Q: What does r2SCAN+rVV10 give for R-3 TiNb3O6(10-11) on Pm-3m LaAlO3(110)?
A: The work of separation W_sep is 1.99 J/m², the smallest cross-interface atomic separation is 1.81 Å and the interface dipole potential is 0.0787 eV.

Task: estimate the r2SCAN+rVV10 result for Cmcm TiSi2(001) on Cmce P(010) (remark: this method failed a lab check: work of separation).
Answer: work of separation W_sep 0.689 J/m²

Task: estimate the r2SCAN+rVV10 result for Li3TaO4(001) with a NiSi(111) overlayer (remark: this method failed a lab check: work of separation).
Answer: work of separation W_sep 1.28 J/m²

Q: What does r2SCAN+rVV10 give for YPtSb(110) with a Pt3Ge(112) overlayer (remark: this method failed a lab check: work of separation)?
A: The work of separation W_sep is 2.48 J/m².

Q: What does r2SCAN+rVV10 give for RuB2(110) with a Ni3Sn4(100) overlayer, lattice match 3?
A: The work of separation W_sep is 2.70 J/m², the smallest cross-interface atomic separation is 1.97 Å and the contact potential difference Φ(Ni3Sn4) − Φ(RuB2) is -0.879 eV.

Task: estimate the r2SCAN+rVV10 result for Sm(0001) with a V(111) overlayer.
Answer: work of separation W_sep 3.21 J/m², smallest cross-interface atomic separation 2.67 Å and contact potential difference Φ(V) − Φ(Sm) 0.465 eV

Q: What does r2SCAN+rVV10 give for GaAsO4(01-12) with a ScB2(10-11) overlayer (remark: this method failed a lab check: work of separation)?
A: The work of separation W_sep is 2.53 J/m².

Q: What does r2SCAN+rVV10 give for WSe2(0001) with a GdScO3(110) overlayer?
A: The work of separation W_sep is 0.396 J/m², the smallest cross-interface atomic separation is 3.09 Å and the interface dipole potential is -0.206 eV.